Crystal & Space group & Case & Functional & Remark & Magnetic moment [μB per atom] \\
\hline
CdMnGeO$_{4}$ & Imma & - & DFT-PBEsol & - & 0.00 \\
Mg$_{4}$VN$_{4}$ (magnesium vanadium nitride) & P$\bar{4}$3m & +2.4% (110) biaxial strain & hybrid DFT (HSE06) & - & 0.11 \\
MnMoGa$_{2}$ intermetallic & P2$_{1}$/m & - & DFT-PBE & - & 0.59 \\
NaTiO$_{2}$ (sodium titanium oxide) & R$\bar{3}$m & at the lattice parameters of NaScO$_{2}$ & DFT-PBEsol & - & 0.25 \\
ordered GdPd$_{3}$Ga$_{1.5}$Al$_{7.5}$ & R32 & - & PBE+U & - & 0.00 \\
CrMn$_{3}$Ge$_{4}$ (chromium manganese germanide) & R3 & - & DFT-PBE & - & 0.88 \\
CoNiAl2 & P4/mmm & - & DFT-PBE & - & 0.14 \\
CuNiCl$_{4}$ (copper nickel chloride) & Cmmm & - & DFT-PBEsol & - & 0.18 \\
TiTaO$_{4}$ (titanium tantalum oxide) & Pnc2 & - & DFT-PBEsol & - & 0.16 \\
CoCu$_{3}$ intermetallic & R$\bar{3}$m & - & DFT (LDA) & - & 0.37 \\
RhCu & Pmma & - & DFT-PBE & - & 0.37 \\
Cs2AgFe3F12 & C2/m & - & PBE+U & - & 0.28 \\
Mn3InO6 & R3 & - & DFT-PBEsol & not the ground state & 1.20 \\
MnFePtNi & Cmmm & - & DFT (r2SCAN) & - & 1.96 \\
Mo$_{4}$CoNi intermetallic & R$\bar{3}$m & external pressure of 6 GPa & DFT-PBE & - & 0.00 \\
Fe$_{3}$PtPd$_{4}$Ni$_{4}$ intermetallic & Pmm2 & - & DFT-PBE & - & 1.12 \\
Ag$_{2}$CoV$_{2}$O$_{7}$ (silver cobalt vanadium oxide) & P$\bar{4}$2$_{1}$m & - & DFT (r2SCAN) & - & 0.25 \\
Au3VO4 & C2/c & - & PBE+U & - & 0.00 \\
Ba3RuMn2O9 & R3m & - & rSCAN & - & 0.13 \\
MnRhNiSi (manganese rhodium nickel silicide) & F$\bar{4}$3m & - & DFT-PBEsol & - & 1.02 \\
Sr2TiRuO6 & I4/m & +1.6% biaxial strain in the (001) plane & DFT-PBE & - & 0.20 \\
ScNiSb (scandium nickel antimonide) & F$\bar{4}$3m & at the lattice parameters of ScPtSb & DFT (LDA) & - & 0.00 \\
RuCoSnAl intermetallic & P4mm & at the lattice parameters of RuCoGaAl & optB88-vdW & - & 0.00 \\
V$_{2}$InO$_{4}$ (vanadium indium oxide) & Fd$\bar{3}$m & at the lattice parameters of V$_{2}$AlO$_{4}$ & DFT (LDA) & - & 0.28 \\